Within DFT (LDA), SrMg2NSb (P4/mmm) (remark: doubtful: the cell and its end members may not have kept one structure) is found to have a formation energy referenced to the Pm-3m phases of Sr3NSb and Mg3NSb of 92.22 meV per atom.

Within hybrid DFT (HSE06), SrMg5N2Sb2 (I4/mmm) (remark: doubtful: it includes the strain energy of another functional's geometry) is found to have a formation energy referenced to the Pm-3m phases of Sr3NSb and Mg3NSb of 77.13 meV per atom.

Within hybrid DFT (HSE06), Sr3Mg3N2Sb2 (Fmmm) (remark: doubtful: the cell and its end members may not have kept one structure) is found to have a formation energy referenced to the Pm-3m phases of Sr3NSb and Mg3NSb of 83.76 meV per atom.

Within PBE0-1/3, Sr2MgNSb (P4/mmm) (remark: doubtful: it includes the strain energy of another functional's geometry) is found to have a formation energy referenced to the Pm-3m phases of Sr3NSb and Mg3NSb of 40.58 meV per atom.